Simulation summary

Task: estimate the r2SCAN+rVV10 result for Ta4Se9 [P3m1, no. 156].
Answer: E_f -0.8 eV per atom

Task: estimate the r2SCAN+U result for a neutral molybdenum vacancy (V_Mo) in MoKO2 [R-3m, no. 166].
Answer: M_tot(with vacancy) − M_tot(pristine) 0.00 Bohr magnetons

Q: What does r2SCAN+rVV10 give for WTaTe4 [Pmn2_1, no. 31]?
A: The theoretical density is 9.28 g/cm3, the energy above the convex hull of competing phases is 9 meV per atom, the energy of cohesion is 4.72 eV per atom and the total DOS at the Fermi energy is 0.38 per eV per atom.

Task: estimate the DFT-r2SCAN result for the (110) surface plane of B20 AlPd.
Answer: γ_surf 1.8 J/m^2

Task: estimate the r2SCAN+rVV10 result for Bi4LaLiO12 [P2_1/m, no. 11].
Answer: cell volume per atom 15 Å^3/atom

Q: What does DFT-r2SCAN give for the (112) surface plane of Ga9Pt2Tm3 [Immm, no. 71]?
A: The γ_surf is 1.2 J/m^2.

Q: What does DFT-r2SCAN give for Ti6C5H [C2/m, no. 12] (treated as non-magnetic)?
A: The theoretical density is 4.74 g/cm3, the energy of cohesion is 6.69 eV per atom and the total DOS at the Fermi energy is 0.317 per eV per atom.

Task: estimate the DFT-r2SCAN result for Al4Fe9Ti3 [P4/mmm, no. 123].
Answer: E_f -0.2 eV per atom

Task: estimate the r2SCAN+rVV10 result for AlCd2LiTe4 [I-42m, no. 121].
Answer: total magnetic moment per atom 0.0 μB/atom

Task: estimate the r2SCAN+rVV10 result for TaMn2Se6 [C2/m, no. 12].
Answer: E_f -0.7 eV per atom

Task: estimate the r2SCAN+rVV10 result for MgAgPS4 [I-4, no. 82].
Answer: theoretical density 3.29 g/cm3, energy above the convex hull of competing phases 39 meV per atom and energy of cohesion 3.63 eV per atom

Task: estimate the DFT-r2SCAN result for AuSc16Ge11 [P-4, no. 81].
Answer: theoretical density 5.04 g/cm3, energy above the convex hull of competing phases 31 meV per atom, energy of cohesion 4.84 eV per atom and total DOS at the Fermi energy 0.37 per eV per atom

Task: estimate the DFT-r2SCAN result for PdNi2Co3 [C2/m, no. 12].
Answer: shear modulus 91 GPa and elastic modulus (E) 237 GPa

Task: estimate the r2SCAN+rVV10 result for RbLa2ThSb2Te2 [R-3m].
Answer: calculated Eg 0.0 eV

Q: What does r2SCAN+rVV10 give for MgCa2Te3 [C2/m, no. 12]?
A: The B0 is 44 GPa.

Q: What does r2SCAN+U give for VP2O7 [P2_1, no. 4]?
A: The theoretical density is 2.97 g/cm3 and the energy above the convex hull of competing phases is -11 meV per atom.

When ZrPbO3 (Pbam) is measured, the density is 8.3 g/cm³.
Q: What does DFT-r2SCAN give for orthorhombic perovskite ZrPbO3 [Pbam, no. 55]?
A: The theoretical density is 8.00 g/cm3, the energy above the convex hull of competing phases is 34 meV per atom and the energy of cohesion is 6.12 eV per atom.

Task: estimate the DFT-r2SCAN result for a neutral oxygen vacancy (V_O) in AlAsO4 [P-42_1m, no. 113] (under oxygen-rich conditions).
Answer: ΔEf 3.8 eV

Task: estimate the DFT-r2SCAN result for Nb4V3C6 [R3].
Answer: cell volume per atom 11 Å^3/atom

Q: What does DFT-r2SCAN give for Al3Be3Cu4YCa [C2, no. 5]?
A: The B0 is 101 GPa.

Task: estimate the DFT-HSE06 result for MoTl4O5 [I-4, no. 82].
Answer: calculated smallest direct gap 3.08 eV and calculated band gap including spin-orbit coupling 2.52 eV

Task: estimate the band alignment in G0W0 (on r2SCAN's bands) result for the (100) surface of Sc4C3 [I-43d].
Answer: ionization energy (G0W0) 3.39 eV and G0W0 electron affinity 2.40 eV

Q: What does DFT-r2SCAN give for Co2LuSi2 [I4/mmm, no. 139]?
A: The total magnetic moment per atom is 0.0 μB/atom.

Q: What does DFT-r2SCAN give for Ge5TeS9 [P-4, no. 81]?
A: The B0 is 23 GPa.